| formula | symmetry | system | theory | remark | result |
|---|---|---|---|---|---|
| LiCuAl2Se4 | I-42m | Ge substituting for Al, 1 in 8 | WC | doubtful | total spin moment m_s of the cell 0.041 μB; largest local magnetic moment (spin contribution) 0.004 μB |
| Co6Mg3AlSi2 | Immm, orthorhombic | - | GGA-PBEsol | - | DOS within ~0.4 eV of E_F 0.416 states/eV per atom; Hill-averaged shear modulus G_H 109.1 GPa; aggregate Young's modulus Y (VRH) 269.8 GPa; highest zone-center phonon frequency of the computed cell 414.5 cm^-1; mixing enthalpy with respect to Fm-3m Co2MgSi and Fm-3m Co2MgAl -21.63 meV/atom; Poisson's ratio (Hill) 0.237 |
| KNOF2 | Pnma | (100) surface, 10.3 Å film | GGA-PBEsol | - | computed minimum vertical band gap 3.363 eV |
| ordered YAs0.5Sb0.5 | P63/mmc, hexagonal | - | GGA-PBEsol | without LO-TO splitting | maximum zone-center phonon frequency (no LO-TO splitting) 198 cm^-1 |
| Ti4ZnN2 | Cmcm | neutral Ti vacancy (3-fold site), 42-atom cell | HSE | - | DOS within ~0.4 eV of E_F 0.345 states/eV per atom |
| B3P2As(11-20) | P3m1, trigonal | slab thickness = 8.1 Å | r²SCAN | - | CBM depth below vacuum 4.94 eV |
| SrAuCuGe2 | I-4m2 | (100) surface, 8.7 Å film | GGA-PBEsol | - | surface formation energy 0.97 J m⁻² |
| tungsten dichloride dioxide (WO2Cl2) | Cc, monoclinic | - | r2SCAN+rVV10 | - | electron band mass 0.76 m0 |
| Co2Pt2NiAl | - | slab cut parallel to the (110) plane, about 8 Å thick, with boron in place of the outermost aluminum | GGA-PBEsol | - | DOS within ~0.2 eV of E_F 1.200 states/eV per atom; spin polarization around the Fermi energy -50.68 %; largest local magnetic moment (spin contribution) 2.007 μB |
| In3Al2AsSb4 | C2 | (100) surface, 5.0 Å film | HSE | - | CBM depth below vacuum 3.66 eV |
| Ti3ZnCN | P-3m1, trigonal | neutral V(C), 48-atom cell, chemical potentials of the pure elements | GGA-PBEsol | - | energy of formation 2.36 eV |
| Th2Pd2In | P4/mbm, tetragonal | - | PET-MAD-S 1.6 (machine-learned potential) | - | elastic constant C44 37.07 GPa; Poisson's ratio (Hill) 0.364; speed of sound (longitudinal, polycrystalline) 3.671 km s⁻¹; polycrystalline transverse sound velocity 1.698 km s⁻¹; Debye temperature from elastic constants 197.5 K |
| Zn7S4Se3 | R3m, rhombohedral | - | PET-OMat-S (machine-learned potential) | - | compression modulus 62 GPa |
| Cu6Zn | R-3, rhombohedral | - | HSE | - | computed energy band gap 0.00 eV |
| TiRhCoSn(110) | F-43m, cubic | slab thickness = 4.4 Å | GAM | not the ground state | net magnetization 0.01 μB per atom |
| Hf3Ni2Zn9 | Immm, orthorhombic | - | PET-OMat-S (machine-learned potential) | - | average volume per atom 15.4 Å^3/atom |